Compound & System & Method & Remark & Solute binding energy relative to a substitutional site in bulk W, negative if bound [eV] \\
\hline
Ti impurity at the Sigma 3 (112) symmetric tilt boundary about [1-10] in bcc W & one solute per 0.74 nm² of GB, occupying the W site that is most compressed & r²SCAN & this method missed its lab check & 0.19 \\